## Ru(0001) with one hcp-bound O atom per four top-layer Ru atoms (2×2 periodicity), Hf atom (bonded to 4 F, and to O of the surface) of intact adsorbed HfF4, surface coverage 0.99 nm⁻²
RPBE ΔSCF on r2SCAN+rVV10 geometries results
remark: its lab check passed, but had no case like this; its calibration, in a metal, may not carry over; less sure for a transition metal in a compound
core-level Hf 4f7/2 binding energy (from the Fermi level, calibrated to one measured line): 16.32 eV

## HfO2 in Pca21, P migration by the interstitial mechanism, path: the lowest for long-range travel along one line, charge -1
HSE06 results
remark: a rival form or path lies close; not checked against measurements
migration volume (positive if pressure raises the barrier): -2.1 Å³
slope of the migration barrier with tensile biaxial strain in the (001) plane: 118 meV/%
slope of the migration barrier with tensile strain under uniaxial stress along [100]: 39 meV/%

## the reaction Al(CH3CH(CH2)CH3)(iPr-amd)* → Al(CH3CH(CH2)CH3)* + iPr-amd* on Al-terminated θ-CuAl2(001), iPr-amd: N,N'-diisopropylacetamidinate
rev-vdW-DF2 results
remark: this method missed its lab check; the saddle has no imaginary mode on a rigid slab; DFT didn't follow the whole path
activation barrier from the adsorbed reactant: 1.09 eV

## zincblende SiC, platinum replacing silicon (PtSi), defect charge +2, carrier-phonon scattering not included
r2SCAN + T-matrix and Boltzmann transport results
remark: this method missed its lab check on dopants that give free carriers; the defect's scattering is probably a little low
lattice thermal conductivity at 300 K (1e17 defects/cm³): 500 W/(m K)
lattice thermal conductivity at 300 K (1e18 defects/cm³): 472 W/(m K)
lattice thermal conductivity at 300 K (1e19 defects/cm³): 370 W/(m K)
lattice thermal conductivity at 300 K (1e20 defects/cm³): 169 W/(m K)

## Rh thermal ALD on Rh(111) with Rh(acac)(CO)$_{2}$ as the precursor and O$_{2}$ as the co-reactant, doses: 10 Pa for 2 s then 100 Pa for 10 s, with 5 s purges, acac: acetylacetonate
a mean-field microkinetic model on optB88-vdW//rev-vdW-DF2 (worse than guessing on published processes) results
remark: this model missed its lab check; depends on steps whose barriers are unknown; the model has no sink for the precursor's carbon, so any that stays limits growth; no sign that the precursor is stable
highest temperature of the ALD window (scanned from 50 to 400 °C): 225 °C

## Ga$_{2}$O$_{3}$ with an amorphous structure, 12 non-hydroxyl O atoms (those within 4 Å of the defect) at interstitial H (charge -1; as a hydroxyl; nearest metals Ga at 2.3 Å, Ga at 2.5 Å, Ga at 2.6 Å, Ga at 2.9 Å and Ga at 3.2 Å)
r2SCAN results
remark: not checked against measurements; a learned potential made the glass; metals trap two of the electrons, and in HSE06 such forms are almost never as stable as charge +1; includes a lasting rearrangement of the glass; without the cell's charged background, about 0.2 eV higher per unit of positive charge
mean initial-state O 1s binding-energy shift (relative to the same atoms without the defect): -0.16 eV

## TiAl$_{3}$ in No. 139, nickel replacing aluminum (NiAl), most stable of the symmetry-inequivalent sites, chemical-potential limits from the pure elements or the onset of spontaneous vacancies, other compounds neglected
optB86b-vdW on r2SCAN geometries results
remark: not checked against measurements
solution energy (Ti-rich, Ni from bulk Ni): -0.07 eV
solution energy (Al-rich, Ni from bulk Ni): 0.46 eV

## gaseous GeH2Br, name: bromogermyl radical
binary-encounter-Bethe (BEB) theory on Hartree-Fock orbitals with an ωB97M-V threshold results
remark: not checked against measurements
total electron-impact ionization cross section at 10 eV: 0.168 Å²
total electron-impact ionization cross section at 12 eV: 0.588 Å²
total electron-impact ionization cross section at 15 eV: 1.99 Å²
total electron-impact ionization cross section at 20 eV: 4.20 Å²
total electron-impact ionization cross section at 30 eV: 6.82 Å²
total electron-impact ionization cross section at 50 eV: 8.39 Å²

## HF$_{2}$⁻ attack on a GeH(SiH$_{3}$)F-SiH$_{3}$ cluster representing SiGe with Ge–Si bond rupture in aqueous medium, 3 extra explicit H2O, [etchant] = 1 M, associative pathway
ωB97M-V/C-PCM//B3LYP-D4 results
remark: this method missed its lab check; the change with temperature is unreliable; rough, as its top isn't a saddle; ωB97M-V's barriers for Ge and SiGe are far above those from measured etch rates
log10 of the Eyring rate per bond in s⁻¹ (80 °C, 1 mol/L of etchant): -9.8

## the gas-phase dissociation BMeCl → BCl + CH3
r2SCAN-D4//ωB97X-D3(BJ) results
remark: not checked against measurements
bond dissociation energy at 0 K: 2.99 eV

## B-doped wurtzite GaN with B on 16.7% of cation sites, (0001) film, +1% biaxial strain, one Ga$_{40}$B$_{8}$N$_{48}$ SQS
r2SCAN+rVV10 results
effective coordination number of Ga: 4.0
mean bond length of Ga: 1.942 Å
effective coordination number of B: 3.8
mean bond length of B: 1.642 Å
effective coordination number of N: 3.4
mean bond length of N: 1.845 Å

## interstitial H in amorphous InGaZnO4 of low density (4.75 g/cm³), charge -1, with H bonded to Zn at 1.62 Å, Zn at 1.68 Å, and 2.81 Å from the nearest O
r2SCAN results
remark: a learned potential made the glass; this method's wavenumbers just missed their lab check
highest harmonic wavenumber of H: 1601 cm-1
Bader charge of H: -0.39 e